With MS2, we obtain for the ramsdellite titanium dioxide (1 0 0) surface (4.7-Å-thick slab) a conduction band minimum below the vacuum level of 4.6 eV. As measured, TiO2 (rutile, P42/mnm) has an electron affinity of 4 eV (single crystal, derived from Au barrier height, assuming effective mass 9 m0, Au Schottky barrier).

Calculations on a (11-20) slab of scandium indium aluminum nitride ScInAl$_2$N$_4$ (space group P3m1) (5.0-Å-thick slab) with HSEsol yield a valence band maximum below the vacuum level of 5.3 eV.

Calculations on Sn$_2$ZrTiS$_4$Se$_4$ (space group P-1) with rev-vdW-DF2 yield a formation enthalpy of -0.8 eV atom⁻¹.

Calculations on the lanthanum chromium chloride LaCrCl$_6$ (space group Fm-3m) with optPBE-vdW yield a cell volume per atom of 34 A^3/atom.

Calculations on a (1 0 0) slab of yttrium cobalt silicide YCo$_2$Si$_2$ (space group I4/mmm) (7.7-Å-thick slab) with PBEsol yield a vacuum work function of 4.3 eV.

Calculations on the point defect Pb$_\text{Ga}$ in BaIrGa$_2$ intermetallic (space group P6$_3$/mmc) (substituted fraction x = 1/16) with r²SCAN yield a ΔE$_{sub}$ of 0.6 eV.

With PBEsol, we obtain for a (1 1 0) slab of TiRuPtAl intermetallic (space group P4mm) (11.1-Å-thick slab) a vacuum work function of 4.6 eV.

With LDA, we obtain for Ta substituting for Hf in CsRbAg2HfSe4 (space group P2) (1 in 4) (remark: doubtful: the moment doesn't fit the electron count, so bands are partly filled on this k-mesh) a cell spin magnetic moment of 0.740 Bohr magnetons and a largest on-site spin moment of 0.396 Bohr magnetons.

Calculations on NiCuZnAl (space group P4mm) with r2SCAN+rVV10 yield an electronic density of states near the Fermi level (within about 0.2 eV) of 0.328 states/eV per atom and an average electron speed at the Fermi level of 8.290 10⁵ m/s.

With r²SCAN, we obtain for the yttrium copper silicide YCuSi (space group P-6m2) a unit-cell parameter a of 4.009 Å and a c lattice constant of 4.060 Å.

Calculations on a (11-20)-oriented film of magnesium lanthanum hafnium oxide MgLa$_2$HfO$_6$ (~11 Å thick) with PBEsol yield a conduction band minimum below the vacuum level of 2.0 eV.

Calculations on the point defect Ge$_\text{Ga}$ in NiGaSn intermetallic (space group F-43m) (substituted fraction x = 1/8) with vdW-DF3-opt2 yield an electronic density of states near the Fermi level (within about 0.4 eV) of 0.361 states/eV per atom.

With r2SCAN+SOC, we obtain for the neutral point defect Kr$_\text{i}$ in Ba$_3$Ga$_2$ intermetallic (space group P4/mbm) (periodic cell with 30 atoms) an electronic density of states near the Fermi level (within about 0.4 eV) of 1.017 states/eV per atom.

With LDA, we obtain for ordered Al$_{0.5}$Ga$_{0.5}$Te (space group Cm) (remark: doubtful) an average electron effective mass of 0.24 mₑ.

Calculations on a (1 0 0) slab of calcium zirconium oxide Ca$_2$ZrO$_4$ (space group Pbam) (11.4-Å-thick slab) with HSE06 yield a conduction band minimum below the vacuum level of 2.8 eV.

With HSE06, we obtain for the barium magnesium yttrium oxide BaMgY$_2$O$_5$ (space group Immm) a formation enthalpy of -3.3 eV atom⁻¹.

Calculations on Ba3MgGe2 (space group Ibam) with r²SCAN yield a cell volume per atom of 35 A^3/atom.

Calculations on Hf substituting for Nb in Sr3Nb4O12 (space group Im-3) (1 in 8) with vdW-DF2 yield a ΔE$_{sub}$ of -2.4 eV.

Calculations on the neutral point defect O$_\text{i}$ in germanium dioxide (GeO$_2$) (space group Pna2$_1$) (periodic cell with 24 atoms) with r²SCAN yield a maximum host-atom displacement of 0.834 Å.

With HSE06+D3, we obtain for a nanosheet of niobium oxide dibromide (NbOBr$_2$) (space group C2) (1L) an average nearest-neighbor distance of 2.208 Å, a z$_{max}$ − z$_{min}$ of the atomic positions of 4.178 Å, a unit-cell parameter a of 3.874 Å and a lattice constant b of 6.980 Å.

Calculations on the scandium carbide Sc$_3$C (space group R-3m) with r2SCAN+rVV10 yield a calculated E$_g$ of 0.0 eV.

With PBEsol, we obtain for the barium aluminum gallium selenide Ba$_2$AlGa$_3$Se$_8$ (space group Pm) a bulk modulus of 30 GPa.

With HSE03, we obtain for a (11-20) slab of calcium scandium copper germanide CaScCu$_2$Ge$_2$ (space group P-3m1) (6.3-Å-thick slab) a calculated E$_g$ of 0.0 eV.

Calculations on Ba substituting for La (12-fold site) in La5Cu2Bi (space group I4/mcm) (1 in 20) with HSE06 yield a ΔE$_{sub}$ of 0.4 eV.

With HSE06, we obtain for the RbGeF$_2$Cl (0 1 0) surface (space group P2$_1$/m) (15.0-Å-thick slab) an average nearest-neighbor distance of 2.139 Å, an extent of the slab's atomic coordinates along the surface normal of 15.11 Å and a minimum interatomic distance of 1.808 Å.

Calculations on NiPd$_4$Ag$_3$ intermetallic (space group Fmmm) with MACE-MPA-0 (machine-learned potential) yield a transverse elastic wave velocity in the polycrystal of 1.886 km/s and a Θ$_D$ (elastic) of 251.7 K.

Calculations on the neutral point defect Ga$_\text{i}$ in indium gallium aluminum nitride In$_2$GaAl$_5$N$_8$ (space group Cm) (periodic cell with 32 atoms) with PBEsol (remark: doubtful) yield a cell spin magnetic moment of 0.326 Bohr magnetons and a largest on-site spin moment of 0.023 Bohr magnetons.

Calculations on the titanium gallium nitride Ti$_{10}$Ga$_6$N (space group P-31m) with HSE06 yield a formation enthalpy of -0.7 eV atom⁻¹.

Calculations on the vacancy-ordered double perovskite cesium hexabromostannate (1 1 1) surface (18.7-Å-thick slab) with r2SCAN+D3(BJ) (remark: doubtful: it includes the strain energy of another functional's geometry) yield a surface energy of 0.1 J m⁻².

Calculations on a (0 0 1) slab of CaLa$_2$Pd intermetallic (space group Pnma) (9.6-Å-thick slab) with PBEsol yield an electronic density of states near the Fermi level (within about 0.2 eV) of 1.341 states/eV per atom.

Calculations on a (11-20) slab of SrCu intermetallic (space group R-3m) (4.3-Å-thick slab) with r2SCAN+SOC yield a vacuum work function of 2.8 eV.

Calculations on a (0 1 0) slab of rubidium calcium tin selenide Rb$_2$CaSn$_2$Se$_4$ (space group C2/m) (8.3-Å-thick slab) with HSE12 yield a calculated E$_g$^dir of 1.961 eV.